Simulation summary

crystal; case; theory; remark; (+3/+1) charge transition level above the VBM of In0.5Ga0.5As [eV]; (+2/+1) charge transition level above the VBM of In0.5Ga0.5As [eV]
missing As atom near the Al2O3/In0.5Ga0.5As(001) interface, As-terminated on the In0.5Ga0.5As side; d = 3.8 Å from interface 1 on the In0.5Ga0.5As side, upper In0.5Ga0.5As (001) face with As termination contacting Al2O3, 2×Ga + 2×In coordination; TASK; "one site in one model; one charge is only metastable; includes a wider rearrangement of the stack; the same calculation in HSE06 missed its lab check"; -0.62; -1.05